- α-cristobalite SiO2(101) with 4.9 single silanols per nm², band of the O-H stretch of weakly hydrogen-bonded OH bonded to Si (the higher in wavenumber of 2 such; 2 modes per cell) at the reacting site before the step O-SiMe3* + HfCl4 → O-HfCl3* + SiMe3Cl (earlier: SiMe3(NMe2) binds at O-H and loses NMe2 as HNMe2), 1.6 nm² cell: DFT-PBEsol (remark: not checked against measurements) integrated IR absorption intensity per cell, polarised along the surface normal 0.4 km/mol
- a-Si3N4 with 4.3 NH2 sites/nm² and 4.3 NH sites/nm², band of the scissor of NH2 bonded to Si (2 modes per cell) at the reacting site after the step N-H* + Hf(NMe2)4 → N-Hf(NMe2)3* + HNMe2, A_cell = 1.2 nm²: rev-vdW-DF2 (remark: not checked against measurements; one small patch, and a learned potential made the glass; the product may have lower forms) integrated IR absorption intensity per cell, polarised along the surface normal 15 km/mol
- Si(001)-(2×1) surface terminated with hydrogen except at the reaction site, band of the symmetric Ge-H stretch of GeH3 bonded to Ge (one mode per cell) at the reacting site after the step Ge2H6(g) → Ge2H5* + H* (at the two atoms of one dimer (bare Si and bare Si)), A_cell = 2.4 nm²: r²SCAN+rVV10 (remark: not checked against measurements; the product may have lower forms) integrated IR absorption intensity per cell, polarised along the surface normal 7.5 km/mol
- amorphous InGaZnO4 surface with 6.9 OH groups per nm², band of the Ga-O stretch of OH bonded to Ga (one mode per cell) at the reacting site before the step O-SiH3* + H2O → O-SiH2(OH)* + H2 (earlier: SiH3(NiPr2) binds at O-H and loses NiPr2 as HNiPr2), A_cell = 1.2 nm²: rev-vdW-DF2 (remark: not checked against measurements; one small patch, and a learned potential made the glass) integrated IR absorption intensity per cell, polarised along the surface normal 9.8 km/mol